{"formula": "monoclinic hafnium dioxide", "sg": "No. 14", "case": "P on the O site, charge -1, at a 3-fold site of O, C1 symmetry", "xc": "RPBE at r2SCAN's lattice", "mean distance from P to 2 Hf neighbours (for the defect's P) [Å]": 2.387}